Calculated properties

ZrAsSe [P4/nmm] by r2SCAN+rVV10 -> E_f -1.23 eV/atom
Zr₃Te [I-4] by r2SCAN -> E_f -0.58 eV/atom